Zr2SiN4 (Pm) by GLLB-SC (remark: doubtful) -> orientationally averaged effective hole mass (harmonic average) 2.385 m₀
hexagonal CdS, cell parameters taken from HgS by DFT (PBEsol) -> orientationally averaged effective hole mass (harmonic average) 0.312 m₀; vs expt.: unstrained CdS (wurtzite, P63mc): hole mass = 0.8 m_e
BiNbO4 (P-4m2) by DFT (r2SCAN) -> orientationally averaged effective hole mass (harmonic average) 0.693 m₀
Ba3HfZr2O9 (Cmmm) by DFT (PBEsol) (remark: doubtful) -> orientationally averaged effective hole mass (harmonic average) 1.165 m₀